With vdW-DF2, we obtain for Pu2O3 in P-3m1 (remark: doubtful) a DOS within ~0.2 eV of EF of 1.496 states/eV per atom and a DOS spin polarization near EF of 100 %.
Calculations on a sheet of NbPtS2Se2 in Pm (1 layer) with r2SCAN+D3(BJ) yield a calculated energy band gap of 0.00 eV.
Calculations on the (100) surface of Zr4TaC4 in I4/m (7.3 Å film) with DFT-HSE06 yield a DOS within ~0.2 eV of EF of 0.317 states/eV per atom.
Calculations on AlInAs2 in P3m1, trigonal with DFT-HSE06 yield a calculated energy band gap of 1.37 eV.
With PET-OMat-S (machine-learned potential), we obtain for the Ir_Co defect in Al5CoSc3 in Amm2, orthorhombic (site fraction 1/4) a substitutional energy of -1.24 eV.
With WC, we obtain for a neutral Pt vacancy (site 3 of 3) in La2Pt4Ga3Si in C222 (30-atom cell) a DOS within ~0.4 eV of EF of 0.568 states/eV per atom.
With DFT-HSE06, we obtain for TcCoCl6 in P-31m, trigonal a calculated largest Eg near the Fermi energy of 2.622 eV, a calculated energy gap between occupied and unoccupied states of 2.622 eV and a maximum local spin moment of 2.625 μ_B.
Calculations on GaRh2La2 in Cmce, orthorhombic with DFT-PBEsol yield a bulk modulus K of 96 GPa.
With PBE0, we obtain for Al4TeSeS2 in Cm, monoclinic a median optical transition energy of 6.756 eV.
Calculations on a two-dimensional crystal of PtSnHfSe6 in R3, rhombohedral (1L nanosheet) with SOGGA yield a VBM depth below vacuum of 5.68 eV.
Calculations on a neutral Ti vacancy (15-fold site) in Ti10ZnSb5 in C2 (32-atom cell) with DFT (LDA) (remark: doubtful: the average over energy may be far from the value at the Fermi level itself, and can even change the other way) yield a DOS within ~0.4 eV of EF of 1.003 states/eV per atom.
Calculations on the Pb_Hg defect in Hg3Ta in Pm-3m, cubic (dopant: Pb, 16.7%) with BLYP yield a DOS within ~0.4 eV of EF of 0.554 states/eV per atom.
Calculations on a two-dimensional crystal of AgSeO3 in P2_1/m, monoclinic (1L nanosheet) with r2SCAN+D3(BJ) yield a workfunction of 5.92 eV.
With HSE12, we obtain for the P_Te defect in GaAg3Te4 in I-42m, tetragonal (site fraction 1/16) a DOS within ~0.4 eV of EF of 0.494 states/eV per atom.
Calculations on the (110) surface of Ag3Al7 in C2/m (8.7 Å film) with DFT-HSE06 yield a workfunction of 4.07 eV.
Calculations on the (001) surface plane of LaCaSe2 in I4_1/amd, tetragonal (d_slab = 17.8 Å) with HISS (remark: doubtful: the k-mesh, or the interpolation on it, may be too coarse) yield a DOS within ~0.2 eV of EF of 0.259 states/eV per atom.
With DFT-r2SCAN, we obtain for Cd8S3Se3Te2 in Pm, monoclinic an a of 6.108 Å, a unit-cell edge length b of 8.703 Å and a unit-cell parameter c of 8.706 Å.
Calculations on the N_S defect (next to 1 Cu and 3 Ti) in CrTi3Cu2S8 in R-3m, rhombohedral (site fraction 1/16) with DFT-PBEsol (remark: not the ground state) yield a DOS within ~0.4 eV of EF of 0.317 states/eV per atom and a maximum local spin moment of 2.510 μ_B.
Calculations on the V_Pb^0 defect (site 1 of 2) in Pb2AlNaO6 in R3, rhombohedral (40-atom simulation cell) with DFT (LDA) yield a M_tot per cell of 4 μ_B and a maximum local spin moment of 0.648 μ_B.
Calculations on the (11-20) surface plane of Cd2RaAs2 in P-3m1, trigonal (d_slab = 4.5 Å) with TM yield a calculated energy band gap of 0.94 eV.
Calculations on the V_Au^0 defect in BiSnInAu3 in R3, rhombohedral (24-atom simulation cell) with DFT-r2SCAN yield a DOS within ~0.4 eV of EF of 0.399 states/eV per atom.
Calculations on As substituting for Ge in TaGe in P213 (1 in 16) with DFT-PBEsol yield a DOS within ~0.4 eV of EF of 0.356 states/eV per atom.
With PET-OMAD-S (machine-learned potential), we obtain for Tl2WBr6 in I4/m an E_f of -0.70 eV per atom.
With DFT-PBEsol, we obtain for Sn2Rh2Ce in P4/nmm, tetragonal a V/N of 20.8 A^3/atom.